Simulation summary

Within r²SCAN+rVV10 with HSE06 band edges, the MoTe2(001) [P21/m]/Ba2ZnAs2(010) [Ibam] contact (remark: this method failed a lab check: a barrier's change between two metals on one substrate) is found to have an electron Schottky barrier of 0.864 eV and a hole Schottky barrier of 0.253 eV. Within r²SCAN+rVV10 with HSE06 band edges, the In(101) [I4/mmm]/Al4C3(0001) [R-3m] contact (remark: this method failed a lab check: a barrier's change between two metals on one substrate) is found to have an electron Schottky barrier of 0.490 eV and a hole Schottky barrier of 1.65 eV. the Ag2F(10-10) [P-3m1]/CaSe(100) [Fm-3m] contact was studied in r²SCAN+rVV10 with HSE06 band edges (remark: this method failed a lab check: a barrier's change between two metals on one substrate), where its electron Schottky barrier equals 2.06 eV and its hole Schottky barrier equals 0.784 eV. Within r²SCAN+rVV10 with HSE06 band edges, the NbB(010) [Cmcm]/Ca2SnO4(101) [Pbam] contact (remark: this method failed a lab check: a barrier's change between two metals on one substrate) is found to have an electron Schottky barrier of 0.187 eV and a hole Schottky barrier of 4.29 eV. Within r²SCAN+rVV10 with HSE06 band edges, I4/mmm Gd2BiO2(101) on P21/c La2SiO5(100) (remark: this method failed a lab check: a barrier's change between two metals on one substrate; 4f levels left out) is found to have an electron Schottky barrier of 2.12 eV and a hole Schottky barrier of 4.12 eV. Within r²SCAN+rVV10 with HSE06 band edges, the Mo(110) [Im-3m]/C(110) [Fd-3m] contact (remark: this method failed a lab check: a barrier's change between two metals on one substrate) is found to have an electron Schottky barrier of 4.29 eV and a hole Schottky barrier of 1.01 eV. the Ru4Si3(001) [Pnma]/Cu2SnS3(010) [Cc] contact was studied in r²SCAN+rVV10 with HSE06 band edges (remark: this method failed a lab check: a barrier's change between two metals on one substrate), where its electron Schottky barrier equals -0.0502 eV and its hole Schottky barrier equals 0.653 eV. the Cu(110) [Fm-3m]/Cu3AsS4(010) [Pmn21] contact was studied in r²SCAN+rVV10 with HSE06 band edges (remark: this method failed a lab check: a barrier's change between two metals on one substrate), where its electron Schottky barrier equals 0.482 eV and its hole Schottky barrier equals 0.488 eV. the TiN(100) [Fm-3m]/CsF(100) [Fm-3m] contact was studied in r²SCAN+rVV10 with HSE06 band edges (remark: this method failed a lab check: a barrier's change between two metals on one substrate), where its electron Schottky barrier equals 0.317 eV and its hole Schottky barrier equals 7.03 eV. GaSb(001) covered by Li was studied in r²SCAN with HSE06 band edges (remark: this method failed a lab check: a barrier's change between two contacts on one III–V crystal; this method failed a lab check: a barrier's change between two nitrides or other such compounds on Si or Ge), where its electron Schottky barrier equals 0.338 eV and its hole Schottky barrier equals 0.199 eV. the TaRu(101) [P4/mmm]/Cu2SiSe3(010) [Cc] contact was studied in r²SCAN+rVV10 with HSE06 band edges (remark: this method failed a lab check: a barrier's change between two metals on one substrate), where its electron Schottky barrier equals 0.331 eV and its hole Schottky barrier equals 1.08 eV. Within r²SCAN+rVV10 with HSE06 band edges, Pm-3m SrTl(100) on I41/a BaWO4(001) (remark: this method failed a lab check: a barrier's change between two metals on one substrate) is found to have an electron Schottky barrier of 1.73 eV and a hole Schottky barrier of 4.49 eV.